crystal; system; method; remark; result
F-terminated monoclinic HfO₂(001) (7.6 bridging F/nm²); F atom (bonded to C, and to Hf of the surface) of intact adsorbed CHF3, adsorption density 0.95 nm⁻²; PBEsol ΔSCF on r2SCAN+rVV10 geometries; "its lab check passed, but had no case like this; one of several forms of this termination; the surface is metastable, as it has a lower form"; core-level F 1s binding energy (from the vacuum level of the adsorbate-free surface, calibrated to one measured line) 693.78 eV
bare w-ZnO(101̄0); "F atom (in F4W; bonded to W, and to Zn of the surface) of the adsorbed product of the step WF5* → WF4* + F* (earlier: WF6 dissociates at its bond to F), adsorption density 0.75 nm⁻²"; HSE06 ΔSCF on r2SCAN+rVV10 geometries; "its lab check passed, but had no case like this; the product may have lower forms; less sure, as electrons probably drifted into a level that the hole pulls down"; core-level F 1s binding energy (from the vacuum level of the adsorbate-free surface, calibrated to one measured line) 690.27 eV
bare Pd(111); "F atom (bonded to 3 Pd of the surface; one of 2 alike) of reacted XeF2 (split into Xe (on Pd) and 2 × F (on Pd)), coverage 0.95 per nm²"; r2SCAN ΔSCF on r2SCAN+rVV10 geometries; "its lab check passed, but had no case like this; other products may be lower"; core-level F 1s binding energy (from the Fermi level, calibrated to one measured line) 682.04 eV
clean In₀.₅Ga₀.₅As(110); F atom (bonded to Ga of the surface) of reacted ClF3 (split into Cl (on As and In), F (on Ga), F (on In) and F (on Ga and In)), adsorption density 0.69 nm⁻²; PBEsol ΔSCF on r2SCAN+rVV10 geometries; "its lab check passed, but had no case like this; the alloy is an ordered stand-in; other products may be lower"; core-level F 1s binding energy (from the vacuum level of the adsorbate-free surface, calibrated to one measured line) 688.37 eV
amorphous SiO₂ with surface densities of 2.1 OSi(CH3)3 and 2.1 OH per nm²; "F atom (in C2HF3O2; bonded to C; one of 3 alike) of reacted CF3COOH (turned into C3H4F3O2 (with CH3 from the slab, on Si)), adsorption density 0.69 nm⁻²"; HSE06 ΔSCF on r2SCAN+rVV10 geometries; "its lab check passed, but had no case like this; one small patch, and a learned potential made the glass; the surface is metastable, as it has a lower form; other products may be lower"; core-level F 1s binding energy (from the vacuum level of the adsorbate-free surface, calibrated to one measured line) 692.97 eV
HfO2/SiO2 on Si(001); "added F atom (bonded to 1 Si at 1.60 Å; 0.8 Å into the amorphous SiO2 from the Si/SiO2 interface at the channel's lower face) at a Si dangling bond (backed by two Si and one O) with added F (charge 0; 0.1 Å into the amorphous SiO2 from the Si/SiO2 interface at the channel's lower face) in a stack"; r2SCAN ΔSCF on HSE06 geometries; "atoms' shifts narrowly missed their lab check; one small model of the interface"; core-level F 1s binding energy (from the valence band maximum of Si, calibrated to one measured line) 685.70 eV
bare β-Si₃N₄ (0001) surface; "F atom (in C4F5; bonded to C, and to Si of the surface) of reacted octafluorocyclobutane (split into C4F5 (on N and Si) and 3 × F (on Si)), adsorption density 0.67 nm⁻²"; PBEsol ΔSCF on r2SCAN+rVV10 geometries; "its lab check passed, but had no case like this; the surface is metastable, as it has a lower form; other products may be lower"; core-level F 1s binding energy (from the vacuum level of the adsorbate-free surface, calibrated to one measured line) 693.47 eV
hydroxylated hexagonal La₂O₃(0001) with a surface OH concentration of 10.0 × 10¹⁴ cm⁻²; "F atom (in F5W; bonded to W, and to La of the surface) of the adsorbed product of the step O-H* + WF6 → O-WF5* + HF, adsorption density 0.83 nm⁻²"; r2SCAN ΔSCF on r2SCAN+rVV10 geometries; "its lab check passed, but had no case like this; one of several forms of this termination; the surface is metastable, as it has a lower form; the product may have lower forms; a little less sure, as it converged slowly"; core-level F 1s binding energy (from the vacuum level of the adsorbate-free surface, calibrated to one measured line) 687.69 eV
amorphous Al₂O₃ with 7.2 F atoms/nm²; "F atom (bonded to C; F-C 1.35 Å) of intact adsorbed hexafluorobutadiene, adsorption density 0.90 nm⁻²"; r2SCAN ΔSCF on r2SCAN+rVV10 geometries; "its lab check passed, but had no case like this; one small patch, and a learned potential made the glass; the surface is metastable, as it has a lower form"; core-level F 1s binding energy (from the vacuum level of the adsorbate-free surface, calibrated to one measured line) 693.87 eV
hydroxylated (1̄11) face of monoclinic-phase ZrO₂ bearing 4.5 bridging OH groups per square nanometer; "F atom (bonded to W; one of 3 alike) of intact adsorbed WF6, adsorption density 0.75 nm⁻²"; HSE06 ΔSCF on r2SCAN+rVV10 geometries; "its lab check passed, but had no case like this; a bond of the surface opens; less sure, as electrons probably drifted into a level that the hole pulls down"; core-level F 1s binding energy (from the vacuum level of the adsorbate-free surface, calibrated to one measured line) 689.94 eV
Si(100)-(2×1) with the dangling bond of every dimer atom saturated by one F; "surface F atom (bonded to Si, and to Al of the adsorbate; 0.1 Å above the adsorbate-free surface's top heavy atom) beside intact adsorbed AlMe3, adsorption density 0.85 nm⁻²"; PBEsol ΔSCF on r2SCAN+rVV10 geometries; "its lab check passed, but had no case like this; at best metastable, as a reacted form is lower"; core-level F 1s binding energy (from the vacuum level of the adsorbate-free surface, calibrated to one measured line) 692.42 eV
bare β-Ga2O3(010); F atom (bonded to Ga of the surface) of reacted MoF6 (split into F4Mo (on Ga and O) and 2 × F (on Ga)), coverage 0.73 per nm²; r2SCAN ΔSCF on r2SCAN+rVV10 geometries; "its lab check passed, but had no case like this; the surface is metastable, as it has a lower form; other products may be lower"; core-level F 1s binding energy (from the vacuum level of the adsorbate-free surface, calibrated to one measured line) 689.51 eV
bare W(110); "F atom (bonded to 2 W of the surface; one of 2 alike) of reacted SF4 (split into S (on W) and 4 × F (on W)), coverage 0.88 per nm²"; r2SCAN ΔSCF on r2SCAN+rVV10 geometries; "its lab check passed, but had no case like this; other products may be lower"; core-level F 1s binding energy (from the Fermi level, calibrated to one measured line) 684.44 eV
AlN(10-10), with one OH on each top Al and one H on each top N; "F atom (in F5W; bonded to W; one of 5 alike) of the adsorbed product of the step O-H* + WF6 → O-WF5* + HF, coverage 1.08 per nm²"; HSE06 ΔSCF on r2SCAN+rVV10 geometries; "its lab check passed, but had no case like this; the surface is metastable, as it has a lower form; the product may have lower forms"; core-level F 1s binding energy (from the vacuum level of the adsorbate-free surface, calibrated to one measured line) 690.96 eV
clean (111) surface of iridium; "F atom (bonded to Ta; 3.1 Å above the adsorbate-free surface's top heavy atom; one of 2 alike) of intact adsorbed TaF5, adsorption density 0.98 nm⁻²"; RPBE ΔSCF on r2SCAN+rVV10 geometries; its lab check passed, but had no case like this; core-level F 1s binding energy (from the Fermi level, calibrated to one measured line) 684.42 eV
clean (100) surface of germanium with p(2×2) ordering of buckled dimers; "F atom (bonded to C; one of 3 alike) of intact adsorbed CF3COOH, adsorption density 0.78 nm⁻²"; r2SCAN ΔSCF on r2SCAN+rVV10 geometries; -; core-level F 1s binding energy (from the vacuum level of the adsorbate-free surface, calibrated to one measured line) 692.36 eV
clean (101) face of TiO₂ in the anatase structure; F atom (bonded to C, and to Ti of the surface) of intact adsorbed CHF3, adsorption density 0.86 nm⁻²; HSE06 ΔSCF on r2SCAN+rVV10 geometries; its lab check passed, but had no case like this; core-level F 1s binding energy (from the vacuum level of the adsorbate-free surface, calibrated to one measured line) 693.43 eV
Al₂O₃ on In₀.₅Ga₀.₅As(001) with cation termination; "added F atom (bonded to 1 Ga at 1.87 Å and 1 Al at 2.10 Å with an angle of 120°; 0.5 Å into the amorphous Al2O3 from the interface) at a Ga dangling bond (backed by two As and one O) with added F (charge 0; at the interface) in a stack"; HSE06 ΔSCF; "atoms' shifts narrowly missed their lab check; one small model of the interface; the alloy is an ordered stand-in"; core-level F 1s binding energy (from the valence band maximum of In0.5Ga0.5As, calibrated to one measured line) 683.74 eV